Simulation summary

Compound & Case & Theory & Remark & EB(Hf 4f7/2) (adsorbate-free surface E_vac = 0, calibrated to one experimental line) [eV] \\
\hline
clean (001)-oriented monoclinic HfO2 surface & surface Hf atom (bonded to 4 O, and to 2 O of the adsorbate; 0.7 Å below the adsorbate-free surface's top heavy atom) beside reacted hexafluoroacetylacetone (enol) (split into C5HF6O2 (on Hf and O) and H (on O)), θ = 0.95 nm⁻² & r²SCAN ΔSCF on r²SCAN+rVV10 geometries & its lab check passed, but had no case like this; the surface is metastable, as it has a lower form; its calibration, in a metal, may not carry over; other products may be lower; less sure for a transition metal in a compound & 21.85 \\